PBEsol run on NiAs-type CuSn, [0001] axis strained by +2%, remaining dimensions unchanged finished: mean distance to the nearest neighbour = 2.618 Å, shortest distance from Sn to its first shell of neighbours = 2.695 Å, longest distance from Sn to its first shell of neighbours = 2.695 Å
PBEsol run on zinc-blende boron monophosphide (No. 216), shear strain of +3.38% between the [110] and [001] directions finished: mean distance to the nearest neighbour = 1.938 Å, shortest distance from B to its first shell of neighbours = 1.938 Å, longest distance from B to its first shell of neighbours = 1.978 Å
rev-vdW-DF2 run on SiC (carborundum) (No. 187), (0001)-plane biaxial strain: -1.5%, cell clamped out of plane finished: mean distance to the nearest neighbour = 1.764 Å, shortest distance from Si to its first shell of neighbours = 1.764 Å, longest distance from Si to its first shell of neighbours = 1.764 Å
PBEsol run on SnPtO2 (No. 166), in the unit cell of PtCoO2 finished: mean distance to the nearest neighbour = 1.871 Å, mean distance from the Sn site to its 6 nearest neighbours = 1.968 Å
PBEsol run on Cu2Ga (No. 139), in the unit cell of ScCu2 finished: mean distance to the nearest neighbour = 2.655 Å, mean distance from the Ga site to its 10 nearest neighbours = 2.702 Å
PBEsol run on hexagonal close-packed metallic lithium, [0001] axis strained by +3%, remaining dimensions unchanged (remark: doubtful: the k-mesh, or the interpolation on it, may be too coarse) finished: mean distance to the nearest neighbour = 3.033 Å, shortest distance from Li to its first shell of neighbours = 3.033 Å, longest distance from Li to its first shell of neighbours = 3.147 Å
PBEsol run on OsS2 (osmium(IV) sulfide) (No. 58), in the unit cell of FeS2 finished: mean distance to the nearest neighbour = 2.139 Å, mean distance from the Os site to its 6 nearest neighbours = 2.223 Å
PBEsol run on shandite Sn2Ni3S2, [0001] axis strained by +2.4%, remaining dimensions unchanged finished: mean distance to the nearest neighbour = 2.328 Å, shortest distance from Sn to its first shell of neighbours = 2.712 Å, longest distance from Sn to its first shell of neighbours = 2.941 Å
PBEsol run on ordered Sc0.75Al0.25N (No. 156), in the unit cell of Ga3AlN4 finished: mean distance to the nearest neighbour = 1.901 Å, mean distance from the Sc site to its 4 nearest neighbours = 1.961 Å
PBEsol run on HfSiSe (hafnium silicon selenide) (No. 129), in the unit cell of HfSiS finished: mean distance to the nearest neighbour = 2.596 Å, mean distance from the Se site to its 5 nearest neighbours = 2.694 Å
PBEsol run on LiPGeO4 (No. 82), in the unit cell of LiBGeO4 finished: mean distance to the nearest neighbour = 1.634 Å, mean distance from the P site to its 4 nearest neighbours = 1.528 Å
PBEsol run on NiAs-type ScTe (P63/mmc), +2.4% uniaxial strain along [0001], other dimensions held finished: mean distance to the nearest neighbour = 2.933 Å, shortest distance from Te to its first shell of neighbours = 2.933 Å, longest distance from Te to its first shell of neighbours = 2.933 Å
PBEsol run on CuAl2 (copper dialuminide) (No. 225), in the unit cell of AuAl2 finished: mean distance to the nearest neighbour = 2.599 Å, mean distance from the Cu site to its 8 nearest neighbours = 2.599 Å
PBEsol run on V2W (No. 227), in the unit cell of TaV2 finished: mean distance to the nearest neighbour = 2.635 Å, mean distance from the W site to its 16 nearest neighbours = 2.954 Å
r2SCAN run on NbVHfN3 (No. 107), in the unit cell of HfTiNbN3 finished: mean distance to the nearest neighbour = 2.112 Å, mean distance from the V site to its 6 nearest neighbours = 2.219 Å
r2SCAN run on Ga2Ni2Lu (No. 139), in the unit cell of LuNi2Si2 finished: mean distance to the nearest neighbour = 2.419 Å, mean distance from the Ga site to its 5 nearest neighbours = 2.292 Å